According to PBEsol ΔSCF on r²SCAN+rVV10 geometries, an F atom (bonded to Mo; F-Mo 1.83 Å; one of 3 alike) of intact adsorbed MoF6 on bare α-Al2O3(0001) (coverage 0.73 per nm²) (remark: not checked against measurements; partly dissociated, with a bond stretched by over 18%; at best metastable, as a reacted form is lower; a bond of the surface opens; less sure, as electrons probably drifted into a level that the hole pulls down) has a core-level F 1s binding-energy shift (relative to F bonded to Mo in gaseous MoF6) of -2.64 eV.